First-principles data

With DFT-r2SCAN, we obtain for triclinic Ho2 O14 S2 Te2 Zn1 in P-1 an energy separation between the two highest valence bands of 0.37 eV.
Calculations on hexagonal Ga1 In1 O5 Zn2 in P6₃/mmc with DFT-r2SCAN yield an energy separation between the two highest valence bands of 0.00 eV.
Calculations on orthorhombic Ba1 Er2 Se4 in Pnma with r2SCAN+rVV10 yield an energy separation between the two highest valence bands of 0.03 eV.
Calculations on triclinic Rb2 S1 Se2 Sn1 in P-1 with r2SCAN+rVV10 yield an energy separation between the two highest valence bands of 0.00 eV.
With DFT-r2SCAN, we obtain for monoclinic Cl1 H1 K2 O1 in P2₁/m an energy separation between the two highest valence bands of 0.00 eV.
Calculations on monoclinic Rb1 Sb1 Sn1 Te3 in P2₁/m with r2SCAN+rVV10 yield an energy separation between the two highest valence bands of 0.56 eV.
Calculations on tetragonal Cd1 O8 Th1 V2 in I-4m2 with DFT-r2SCAN yield an energy separation between the two highest valence bands of 0.07 eV.
Calculations on monoclinic Ca1 Ga3 La1 S7 in P2₁ with DFT-r2SCAN yield an energy separation between the two highest valence bands of 0.01 eV.
With r2SCAN+rVV10, we obtain for rhombohedral Ca1 Cl6 In2 Sn1 in R3 an energy separation between the two highest valence bands of 0.05 eV.
Calculations on rhombohedral Ba2 Cu1 O6 Re1 in R-3m with DFT-r2SCAN yield an energy separation between the two highest valence bands of 0.00 eV.
Calculations on cubic Ba2 H6 Na1 Tc1 in Fm-3m with DFT-r2SCAN yield an energy separation between the two highest valence bands of 0.00 eV.
Calculations on orthorhombic Mg1 Nb1 O6 Ta1 in P2₁2₁2 with DFT-r2SCAN yield an energy separation between the two highest valence bands of 0.00 eV.